monoclinic Bi2AsS2 (C2/m, No. 12) was studied in HSE06, where its calculated smallest direct band-gap energy Eg,dir equals 0.68 eV. tetragonal SrTi3N (P4/mmm, No. 123) was studied in r2SCAN, where its V/N equals 18 Å^3/atom.